Simulation summary

According to DFT (PBEsol), Sr8Cu7Pd (P-6m2) (far pair) (remark: doubtful) has an energy change ΔE on forming the pair from isolated defects of 0.045 eV. At the r2SCAN meta-GGA level, Ta3Mo2Rh (P4/mmm) shows a length of lattice vector a of 3.219 Å, a cell length c of 9.541 Å, a calculated density of 14.06 g/cc, an avg. NN distance r$_{NN}$ of 2.756 Å and a smallest interatomic separation of 2.735 Å. According to DFT (PBEsol), a neutral Li vacancy in LiFeO3 (R-3) (40-atom cell) (remark: doubtful: the moment doesn't fit the electron count, so bands are partly filled on this k-mesh) has a M$_{tot}$ per cell of 0.508 μB and a largest local magnetic moment (spin contribution) of 2.067 μB. According to DFT (PBEsol), Pt substituting for Cu in Nb4Cu3 (Cmmm) (1 in 12) has an electronic density of states near the Fermi level (within about 0.4 eV) of 0.881 states/eV per atom. At the r2SCAN meta-GGA level, SrMgAu$_2$Ga$_2$ (10-10) (No. 164) (11.6 Å film) (remark: doubtful) shows an electronic density of states near the Fermi level (within about 0.2 eV) of 0.480 states/eV per atom. According to DFT-LDA, Ta incorporated on the W sublattice (TaW) in tungsten dinitride (WN$_2$) (No. 227) (1 in 8) (remark: doubtful) has a M$_{tot}$ per cell of 0.001 μB and a largest local magnetic moment (spin contribution) of 0.000 μB. At the DFT (PBEsol) level, Heusler ScNi$_2$Al (110) (6.3 Å film) shows a surface energy of 1.67 J m⁻². According to HSE12s, TiFePt$_2$ (No. 139) has an electronic density of states near the Fermi level (within about 0.2 eV) of 0.296 states/eV per atom, a spin polarization P close to the Fermi level of -9.64 % and a largest local magnetic moment (spin contribution) of 3.584 μB. According to DFT-LDA, a neutral native Na interstitial (Na$_\text{i}$) in Na$_2$AgSbBr$_6$ (No. 146) (30-atom cell, from the pure elements) (remark: doubtful: it includes the strain energy of another functional's geometry) has an E$_f$ of -1.01 eV. According to SevenNet-0+D3(BJ) (machine-learned potential), a 2D sheet of Y$_2$GeCl$_2$ (No. 166) (2 layers) has a cleavage energy E$_{cl}$ of 0.29 J m⁻². At the r2SCAN meta-GGA level, the (100) surface of Fe2Co3Ni2 (C2/m) (11.5 Å film) shows an avg. NN distance r$_{NN}$ of 2.399 Å, a z$_{max}$ − z$_{min}$ of the slab's atomic positions of 10.56 Å and a smallest interatomic separation of 2.359 Å. According to r2SCAN meta-GGA, Cd$_3$HgS$_4$ (No. 215) has a length of lattice vector a of 5.897 Å. At the HSE06 hybrid DFT level, Ca$_2$MgS$_3$ (No. 71) shows an optical transition energy (median) of 7.752 eV. According to HSE06 hybrid DFT, NaLiNb$_2$Se$_4$ (No. 164) has a computed band gap of 0.99 eV. According to r2SCAN meta-GGA, TiNi4Al5 (P4/mmm) has a volume of 12.6 A^3/atom. At the r2SCAN meta-GGA level, Ag$_7$Al (100) (No. 139) (8.1 Å film) shows an electronic density of states near the Fermi level (within about 0.2 eV) of 0.340 states/eV per atom. At the DFT (PBEsol) level, Ac$_3$La (No. 221) shows a compression modulus of 26 GPa. At the HSE06 hybrid DFT level, Al incorporated on the Ru sublattice (AlRu) in L12 NbRu$_3$ (1 in 24) shows an electronic density of states near the Fermi level (within about 0.4 eV) of 0.792 states/eV per atom. According to HSE06 hybrid DFT, a (001) film of In2Se (about 9 Å thick) has a vacuum work function of 3.88 eV. At the r2SCAN meta-GGA level, the neutral Ru vacancy (VRu) (8-fold site) in Ru$_3$Ir$_2$Cu$_2$Al$_3$ (No. 2) (30-atom cell, from the pure elements) shows an E$_f$ of 0.91 eV. At the SCAN level, the neutral H interstitial (H$_\text{i}$) in magnesium germanide (Mg$_2$Ge) (No. 157) (27-atom cell) shows an electronic density of states near the Fermi level (within about 0.4 eV) of 0.185 states/eV per atom. According to DFT (PBEsol), Zn incorporated on the Ru sublattice (ZnRu) in ruthenium diboride (RuB$_2$) (No. 59) (1 in 8) has a substitution energy of 3.21 eV. According to HSE06 hybrid DFT, the (001) surface of LiO2 (Pbca) (11.0 Å film) has a computed smallest direct gap of 2.140 eV. At the DFT-LDA level, Pt$_5$Ni$_4$Cu (110) (No. 123) (5.7 Å film) shows a magnetization M of 0.40 μB/atom. According to DFT (PBEsol), SrHfSb$_2$ (11-20) (No. 166) (8.4 Å film) has an ionization energy of 3.80 eV. At the r2SCAN+SOC level, the (001) surface of UTcC2 (Pnma) (5.5 Å film) (remark: doubtful: it includes the strain energy of another functional's geometry) shows a surface energy of 2.80 J m⁻². According to HISS, LaO$_2$ (010) (No. 38) (7.4 Å film) has a computed band gap of 3.57 eV. According to r2SCAN meta-GGA, AuAg$_4$Zn$_4$ (110) (No. 139) (18.6 Å film) has a computed band gap of 0.00 eV. According to HSE06 hybrid DFT, ScHfTi$_2$Sb$_2$ (No. 107) has a computed band gap of 0.00 eV. At the PET-OMat-S (machine-learned potential) level, ZrTi$_3$Ni$_4$In$_2$Sb$_2$ (No. 5) shows a polycrystalline transverse sound velocity of 2.958 km s⁻¹ and a Debye temperature Θ$_D$ from the average sound velocity of 373.6 K. According to PET-OMat-S (machine-learned potential), Pt$_5$NiCu$_6$ (No. 71) (remark: without LO-TO splitting) has a top zone-centre optical mode of 228 cm-1. At the MS-B86bl level, Hf$_6$VCN$_6$ (No. 139) shows an electronic density of states near the Fermi level (within about 0.4 eV) of 0.365 states/eV per atom.